Simulation summary

amorphous In2O3 (a-In2O3), O atom (neighbours In at 2.10 Å (which has 4 O), In at 2.17 Å (5 O), In at 2.24 Å (6 O), In at 2.41 Å (5 O); 2.57 Å from the defect) at an O vacancy (charge +2; the missing O was bonded to 3 In; nearest metals In at 2.2 Å, In at 2.4 Å, In at 2.6 Å, In at 3.0 Å and In at 3.4 Å) by LAK ΔSCF on r2SCAN geometries (remark: not checked against measurements; a learned potential made the glass; without the cell's charged background, about 0.2 eV higher per unit of positive charge) => O 1s core-level binding energy shift relative to the O average in the defect-free film 1.25 eV
rhombohedral LaAlO3 (R-3c), scandium at the aluminum position, charge 0, atom: O with 1 Al at 1.84 Å, 1 Sc at 2.03 Å and 4 La at 2.49 to 2.97 Å, 2.0 Å from the defect by HSE06 ΔSCF on r2SCAN geometries (remark: such values missed their lab check) => ΔBE(O 1s) vs. defect-free bulk -0.11 eV
clean (-111) face of HfO2 in the monoclinic phase, O atom (bonded to H and O, and to Hf of the surface; donating an H bond to O) of intact adsorbed H2O2, θ = 0.76 nm⁻² by PBEsol ΔSCF on r2SCAN+rVV10 geometries (remark: not checked against measurements; at best metastable, as a reacted form is lower; less sure, as electrons probably drifted into a level that the hole pulls down) => O 1s core-level shift (CLS) referenced to the O with H and O as bonded neighbors in isolated gas-phase H2O2 -2.59 eV
α-Al2O3 (R-3c), defect pair of magnesium at the aluminum position and hafnium at the aluminum position, charge 0, atom: O with 2 Al at 1.81 to 1.91 Å, 1 Hf at 1.95 Å and 1 Mg at 2.14 Å, 2.0 Å from the defect by HSE06 ΔSCF on r2SCAN geometries (remark: such values missed their lab check) => ΔBE(O 1s) vs. defect-free bulk -0.02 eV
amorphous In-Ga-Zn oxide (In:Ga:Zn = 1:1:2), O atom (neighbours Zn at 1.89 Å (which has 4 O), In at 2.12 Å (6 O), In at 2.13 Å (6 O)), defect-free, quenched sample 8 by r2SCAN ΔSCF (remark: not checked against measurements; a learned potential made the glass) => O 1s core-level binding energy shift relative to the O average in the defect-free film -1.00 eV
amorphous InGaZnO4 with an amorphous SiO2 overlayer, O atom (bonded to 1 H at 1.02 Å and 2 Ga at 1.86 to 2.02 Å; bonded to the added H; 4.2 Å into the amorphous InGaZnO4 from the interface) at a Ga vacancy with added H (charge -2; 3.0 Å into the amorphous InGaZnO4 from the interface) in a stack by r2SCAN ΔSCF on HSE06 geometries (remark: atoms' shifts narrowly missed their lab check; one small model of the interface; includes a wider rearrangement of the stack) => O 1s chemical shift relative to the same atom in the absence of the defect -0.06 eV
(101)-oriented α-cristobalite SiO2 with surface concentrations of 2.4 × 10¹⁴ OSi(CH3)3/cm² and 2.4 × 10¹⁴ OH/cm², O atom (in a molecule with no bond to the surface; bonded to C; accepting an H bond from O) of intact adsorbed EtCOOH, θ = 0.61 nm⁻² by r2SCAN ΔSCF on r2SCAN+rVV10 geometries (remark: not checked against measurements; one of several forms of this termination; at best metastable, as a reacted form is lower) => O 1s core-electron binding-energy shift relative to molecular propanoic acid in the gas phase, O bound to C -1.04 eV, initial-state part of the O 1s shift (relative to O bonded to C in gaseous EtCOOH) 0.08 eV, final-state (screening) part of the O 1s shift (relative to O bonded to C in gaseous EtCOOH) -1.12 eV
amorphous In-Zn-O with In:Zn = 1:3, O atom (neighbours Zn at 1.89 Å (which has 3 O), Zn at 1.95 Å (4 O), Zn at 1.97 Å (5 O), In at 2.14 Å (5 O); 2.17 Å from the defect) at an O vacancy (charge 0; the missing O was bonded to 1 In and 3 Zn; nearest metals In at 1.7 Å, Zn at 1.8 Å, Zn at 2.1 Å, Zn at 2.5 Å and In at 3.3 Å) by HSE06 ΔSCF on r2SCAN geometries (remark: not checked against measurements; a learned potential made the glass; it may ionize in a larger cell) => O 1s core-level binding energy shift relative to the O average in the defect-free film -0.01 eV